Computed values

When the (110) surface of Zr3Co2Cu (P4/mmm) (6.7 Å film) is calculated with DFT-r2SCAN, the DOS near E$_{F}$ (about ±0.2 eV) is 0.886 states/eV per atom.
When ThCdNAs (R-3m) is calculated with DFT-HSE06, the calculated largest E$_{g}$ near the Fermi energy is 1.110 eV and the calculated occupied-unoccupied gap is 1.110 eV.
When a neutral Sr-on-La antisite (site 3 of 3) in SrLa3Ti4O12 (Pmm2) (40-atom cell) is calculated with DFT-PBEsol, the DOS near E$_{F}$ (about ±0.4 eV) is 0.332 states/eV per atom.
We ran PBEsol+D3 on In substituting for B (next to 2 C) in B13C2 (R-3m) (1 in 26) (remark: doubtful: it includes the strain energy of another functional's geometry) and found that its substitution energy E$_{sub}$ is 2.66 eV.
When Pd2Au8InSn (P-1) is calculated with DFT-r2SCAN, the calculated bandgap is 0.00 eV.
When Br substituting for Te (6-fold site) in CuYBaTe$_{3}$ (Cmcm, no. 63) (1 in 18) is calculated with DFT-r2SCAN, the unit-cell parameter a is 4.432 Å, the lattice parameter b is 14.91 Å, the lattice constant c is 11.43 Å, the average distance from the impurity site to its closest neighbour is 3.071 Å and the ΔV/V (per-atom volumes) is -0.390 %.
We ran DFT-HSE06 on IrPt11Ag4 (Amm2) (close pair) and found that its DOS near E$_{F}$ (about ±0.4 eV) is 0.580 states/eV per atom.
When A15 Zr3Au (Pm-3n) is calculated with rev-vdW-DF2, the DOS near E$_{F}$ (about ±0.4 eV) is 1.048 states/eV per atom.
We ran PET-OMat-S (machine-learned potential) on a CuCo$_{2}$Zr$_{2}$(100) slab (P4/mbm, no. 127) (13.2 Å film) and found that its E$_{surf}$ is 1.75 J/m2.
We ran DFT-r2SCAN on a BeNaP(11-20) slab (P-6m2, no. 187) (20.1 Å film) and found that its calculated minimum vertical band gap is 1.286 eV.
When a Nb$_{2}$CuO$_{6}$(100) slab (P-1, no. 2) (7.3 Å film) is calculated with r2SCAN+D3(BJ) (remark: not the ground state), the IP is 6.43 eV.
When the (110) surface of TaRhAl2 (P4/mmm) (4.1 Å film) is calculated with SOGGA (remark: doubtful), the DOS near E$_{F}$ (about ±0.2 eV) is 0.610 states/eV per atom.